Simulation summary

We ran LAK on r²SCAN geometries on an O atom (bonded to 2 In and 1 Zn; 3.20 Å from the defect) at an O vacancy (charge +2; the missing O was bonded to 2 In, 1 Ga and 1 Zn; nearest metals Zn at 2.5 Å, In at 2.5 Å, Ga at 2.7 Å, In at 2.8 Å and Zn at 3.1 Å) in am-InGaZnO₄ (remark: such values missed their lab check; a learned potential made the glass) and found that its quadrupole coupling C_Q of ¹⁷O is 5.07 MHz.

When an O atom (bonded to 3 In and 1 Ga; 2.65 Å from the defect) at interstitial H (charge +1; as a hydroxyl; nearest metals In at 2.7 Å, In at 2.7 Å, Ga at 2.8 Å, In at 2.8 Å and In at 2.9 Å) in amorphous In-Ga oxide (In:Ga = 1:1) is calculated with LAK on r²SCAN geometries (remark: such values missed their lab check; a learned potential made the glass; includes a lasting rearrangement of the glass), the quadrupole coupling C_Q of ¹⁷O is -1.99 MHz.

When an O atom (bonded to 3 In and 1 Zn at 2.08 to 2.34 Å) in amorphous 10:1:1 indium-gallium-zinc oxide (melt-quench model no. 3, without defects) is calculated with r²SCAN with semicore states (remark: such values missed their lab check; a learned potential made the glass), the quadrupole coupling C_Q of ¹⁷O is 2.84 MHz.

We ran HSE06 on r²SCAN geometries on an O atom (bonded to 1 In and 2 Ga at 1.81 to 2.35 Å) in amorphous 4:1:1 indium-gallium-zinc oxide (melt-quench model no. 2, without defects) (remark: such values missed their lab check; a learned potential made the glass) and found that its quadrupole coupling C_Q of ¹⁷O is 4.98 MHz.

When an O atom (bonded to 1 In and 3 Zn; 2.87 Å from the defect) at an O vacancy holding one H (charge -1; as H on metal; the missing O was bonded to 3 In and 1 Zn; nearest metals In at 1.7 Å, Zn at 2.0 Å, Zn at 2.2 Å, Zn at 2.7 Å and Zn at 3.0 Å) in indium zinc oxide (amorphous, 1 In per 3 Zn) is calculated with HSE06 on r²SCAN geometries (remark: such values missed their lab check; a learned potential made the glass; it may ionize in a larger cell; metals trap two of the electrons, and in HSE06 such forms are almost never as stable as charge +1), the quadrupole coupling C_Q of ¹⁷O is 0.75 MHz.

We ran r²SCAN with semicore states on an O atom (bonded to 2 Ga and 1 Zn at 1.83 to 2.16 Å) in gallium zinc oxide (amorphous, 2 Ga per 1 Zn) (melt-quench model no. 1, without defects) (remark: such values missed their lab check; a learned potential made the glass) and found that its quadrupole coupling C_Q of ¹⁷O is 3.75 MHz.

We ran HSE06 on r²SCAN geometries on an O atom (bonded to 3 In and 1 Ga at 1.87 to 2.56 Å) in indium gallium oxide (amorphous, 3 In per 1 Ga) (melt-quench model no. 2, without defects) (remark: such values missed their lab check; a learned potential made the glass) and found that its quadrupole coupling C_Q of ¹⁷O is 3.48 MHz.

We ran HSE06 on r²SCAN geometries on an O atom (bonded to 2 In and 1 Ga; 3.17 Å from the defect) at an O vacancy (charge 0; the missing O was bonded to 1 In and 2 Ga; nearest metals Ga at 1.4 Å, Ga at 2.0 Å, In at 2.1 Å, Ga at 3.4 Å and Ga at 3.4 Å) in indium gallium oxide (amorphous, 1 In per 2 Ga) (remark: such values missed their lab check; a learned potential made the glass) and found that its quadrupole coupling C_Q of ¹⁷O is 5.32 MHz.

We ran LAK on r²SCAN geometries on an O atom (bonded to 4 In; to 3 In without the defect; 2.68 Å from the defect) at interstitial H (charge -1; as a hydroxyl; nearest metals In at 2.4 Å, In at 2.5 Å, In at 2.6 Å, In at 2.8 Å and In at 3.1 Å) in am-In₂O₃ (remark: such values missed their lab check; a learned potential made the glass; the structure isn't a minimum in HSE06; metals trap two of the electrons, and in HSE06 such forms are almost never as stable as charge +1; includes a lasting rearrangement of the glass) and found that its quadrupole coupling C_Q of ¹⁷O is 3.21 MHz.

When an O atom (bonded to 2 In, 1 Ga and 1 Zn; 2.53 Å from the defect) at an O vacancy holding one H (charge +1; as H on metal; the missing O was bonded to 1 In and 2 Ga; nearest metals Ga at 2.1 Å, Ga at 2.4 Å, In at 2.7 Å, Zn at 3.2 Å and Zn at 3.2 Å) in amorphous In-Ga-Zn oxide (In:Ga:Zn = 2:1:2) is calculated with LAK on r²SCAN geometries (remark: such values missed their lab check; a learned potential made the glass), the quadrupole coupling C_Q of ¹⁷O is -2.87 MHz.

When an O atom (bonded to 4 Zn; 3.54 Å from the defect) at an O vacancy (charge +2; the missing O was bonded to 2 In and 2 Zn; nearest metals Zn at 1.9 Å, In at 2.2 Å, In at 2.3 Å, Zn at 2.5 Å and In at 3.6 Å) in amorphous 3:1:2 indium-gallium-zinc oxide is calculated with HSE06 on r²SCAN geometries (remark: such values missed their lab check; a learned potential made the glass), the quadrupole coupling C_Q of ¹⁷O is -3.25 MHz.

When an O atom (bonded to 1 In and 3 Zn; 3.27 Å from the defect) at an O vacancy holding one H (charge -1; as H on metal; the missing O was bonded to 2 Ga and 2 Zn; nearest metals Ga at 1.3 Å, Zn at 1.8 Å, Zn at 2.0 Å, Zn at 3.1 Å and Ga at 3.6 Å) in amorphous 1:3:6 indium-gallium-zinc oxide is calculated with HSE06 on r²SCAN geometries (remark: such values missed their lab check; a learned potential made the glass; metals trap two of the electrons, and in HSE06 such forms are almost never as stable as charge +1; includes a lasting rearrangement of the glass), the quadrupole coupling C_Q of ¹⁷O is -2.16 MHz.

We ran LAK on r²SCAN geometries on an O atom (bonded to 2 In, 1 Ga and 1 Zn at 1.86 to 2.50 Å) in amorphous 2:2:1 indium-gallium-zinc oxide (melt-quench model no. 8, without defects) (remark: such values missed their lab check; a learned potential made the glass) and found that its quadrupole coupling C_Q of ¹⁷O is 5.39 MHz.

We ran r2SCAN on an O atom (bonded to 1 In, 1 Ga and 1 Zn; 2.78 Å from the defect) at an O vacancy holding two H (charge 0; as two H on metals; the missing O was bonded to 2 In, 1 Ga and 1 Zn; nearest metals In at 1.8 Å, Ga at 2.1 Å, Zn at 2.4 Å, In at 2.4 Å and In at 3.4 Å) in amorphous 2:3:1 indium-gallium-zinc oxide (remark: such values missed their lab check; a learned potential made the glass) and found that its quadrupole coupling C_Q of ¹⁷O is 5.64 MHz and its field-gradient asymmetry η is 0.50.

When an O atom (bonded to 1 In, 1 Ga and 1 Zn at 1.82 to 2.19 Å) in amorphous 1:1:2 indium-gallium-zinc oxide (melt-quench model no. 5, without defects) is calculated with r2SCAN (remark: such values missed their lab check; a learned potential made the glass), the quadrupole coupling C_Q of ¹⁷O is 4.64 MHz and the field-gradient asymmetry η is 0.68.

We ran r2SCAN on an O atom (bonded to 1 In and 2 Ga; 3.47 Å from the defect) at an O vacancy (charge +2; the missing O was bonded to 1 In, 1 Ga and 1 Zn; nearest metals Zn at 2.1 Å, Ga at 2.7 Å, In at 2.9 Å, Zn at 3.4 Å and Ga at 3.5 Å) in amorphous 1:2:1 indium-gallium-zinc oxide (remark: such values missed their lab check; a learned potential made the glass; includes a lasting rearrangement of the glass) and found that its quadrupole coupling C_Q of ¹⁷O is 6.13 MHz and its field-gradient asymmetry η is 0.54.

When an O atom (bonded to 1 In, 1 Ga and 1 Zn at 1.85 to 2.15 Å) in amorphous In-Ga-Zn oxide (In:Ga:Zn = 4:2:3) (defect-free, quenched sample 6) is calculated with r²SCAN with semicore states (remark: such values missed their lab check; a learned potential made the glass), the quadrupole coupling C_Q of ¹⁷O is 3.79 MHz.

We ran LAK on r²SCAN geometries on an O atom (bonded to 1 In, 1 Ga and 1 Zn; 2.94 Å from the defect) at interstitial H (charge -1; as H on metal; nearest metals Ga at 1.6 Å, Ga at 2.4 Å, Zn at 2.4 Å, Ga at 2.8 Å and Zn at 2.9 Å) in amorphous 1:3:2 indium-gallium-zinc oxide (remark: such values missed their lab check; a learned potential made the glass; usually not the lowest form at this charge; includes a lasting rearrangement of the glass) and found that its quadrupole coupling C_Q of ¹⁷O is 5.01 MHz.

We ran HSE06 on r²SCAN geometries on an O atom (bonded to 3 In and 1 Ga at 2.00 to 2.20 Å) in amorphous 3:2:1 indium-gallium-zinc oxide (melt-quench model no. 2, without defects) (remark: such values missed their lab check; a learned potential made the glass) and found that its quadrupole coupling C_Q of ¹⁷O is 2.14 MHz.

When an O atom (of a hydroxyl; neighbours In at 2.20 Å (which has 5 O), In at 2.27 Å (6 O), In at 2.42 Å (6 O); H at 0.970 Å; 0.97 Å from the defect) at interstitial H (charge +1; as a hydroxyl; nearest metals In at 2.6 Å, In at 2.7 Å, In at 2.7 Å, Zn at 2.8 Å and Ga at 3.2 Å) in amorphous In-Ga-Zn oxide (In:Ga:Zn = 2:1:1) is calculated with HSE06 on r²SCAN geometries (remark: such values missed their lab check; a learned potential made the glass), the quadrupole coupling C_Q of ¹⁷O is -6.17 MHz and the field-gradient asymmetry η is 0.87.